{"compound": "diamond cubic Si", "space_group": "Fd-3m", "system": "Ag on Si's site next to interstitial H, charge -1, spin 1/2, about Cs symmetry, nucleus: Si with 3 Si at 2.31 to 2.32 Å and 1 Ag at 2.36 Å, 4.08 Å from the atom with the most spin", "method": "HSE06", "remark": "not fully relaxed; rough, as it's sensitive to the k-mesh; the isotropic part lacks core polarization", "principal ²⁹Si hyperfine value (smallest in size) [MHz]": 12.4, "principal ²⁹Si hyperfine value (middle in size) [MHz]": 13.7, "principal ²⁹Si hyperfine value (largest in size) [MHz]": 14.4}